## AgZnCdGaTe4 (Pm)
HSE06 results
E_mix (ref. AgCd2GaTe4 and AgZn2GaTe4, both Pm): -2.206 meV per atom